intermetallic MnPt3 (Pm-3m), at the lattice parameters of MnCo3
functional: LDA
remark: doubtful
mean Fermi speed: 4.327 10⁵ m/s

fcc lanthanum (Fm-3m)
functional: optB86b-vdW
mean Fermi speed: 4.150 10⁵ m/s

zirconium nitride (ZrN) (P6_3/mmc), -1% biaxial strain parallel to (0001)
functional: WC
remark: doubtful
mean Fermi speed: 4.684 10⁵ m/s

FeCoPdNi (Pmmm), -1.5% biaxial strain in the (100) plane
functional: r²SCAN
remark: doubtful
mean Fermi speed: 5.122 10⁵ m/s